[HSE06+D3] B3AsP2 in Imm2: magnetic moment = 0.0 μB per atom
[r2SCAN meta-GGA] Sc2O3 in Pbcn, (001) facet: surface energy = 1.6 J/m²
[r2SCAN+rVV10] CaSiS3 in C2/c: bulk modulus = 49 GPa
[r2SCAN+U] CuMgTiNbO6 in R-3: bulk modulus = 154 GPa
[r2SCAN meta-GGA] PbHfS3 in Pnma, (001) facet: ionization energy = 5.9 eV
[HSE06 hybrid DFT] Al(NH3)(NH2)F2 in Pc: calculated band gap = 6.9 eV
[the study of adsorption in BEEF-vdW (on RPBE's structures)] Ni6GaO8 in Fm-3m, (111) surface, slab: large: spread of the adsorption energy of OH over BEEF-vdW's ensemble = 0.18 eV, spread of the adsorption energy of OOH over BEEF-vdW's ensemble = 0.40 eV, spread of the adsorption energy of OH less that of OOH over BEEF-vdW's ensemble = 0.23 eV
[r2SCAN meta-GGA] Zr7Ni4As8 in Pm: calculated band gap = 0.0 eV
[r2SCAN+rVV10] Cs4TiSiAs4 in I222: density = 4.26 g/cm³, energy above competing phases = 0 meV/atom, cohesive energy = 3.24 eV/atom
[r2SCAN meta-GGA] Ti4CoBe3 in R-3m: bulk modulus = 131 GPa
[r2SCAN+U] Cr4HO6 in R3: largest atomic moment = 2.49 μB, magnetisation = 1.31 T, lead of parallel spins over the best other order = 3 meV per magnetic atom
[r2SCAN+rVV10] Cu2MgSiTe3S in Cm, (010) facet: surface energy = 0.6 J/m²
[r2SCAN meta-GGA] Ta5CN4 in R-3m, (10-14) facet: surface energy = 2.9 J/m²
[r2SCAN meta-GGA] ZrAs2 in P4/nmm, (001) surface: work function = 5.4 eV
[r2SCAN+rVV10] Al4AsP3 in P63mc, (10-10) facet: surface energy = 1.0 J/m²
[r2SCAN meta-GGA] LiHf2N3 in C2/m: magnetic moment = 0.0 μB per atom
[r2SCAN meta-GGA] Ca2Mg9Rh4 in I4/mmm, (001) facet: surface energy = 0.9 J/m²
[r2SCAN meta-GGA] LiAlTe2 in I-42d: formation energy = -0.9 eV per atom
[G0W0 from r2SCAN] Bi2MoO5Cl2 in C2/m: calculated band gap by G0W0 = 3.90 eV
[HSE06 hybrid DFT] Pb2Ac2O7 in Imma: calculated least direct gap = 1.40 eV, calculated band gap with spin-orbit coupling = 1.40 eV
[r2SCAN meta-GGA] Ta5W17GeSb in I4/mmm: formation energy = -0.1 eV per atom
[G0W0 from r2SCAN] BeCO3 in P4122: calculated band gap by G0W0 = 10.19 eV
[DFT (PBEsol)] pyrochlore Y2Hf2O7 in Fd-3m: magnetic moment = 0.0 μB per atom
[r2SCAN meta-GGA] AgTaW3S8 in P63/mmc: volume = 20 Å³ per atom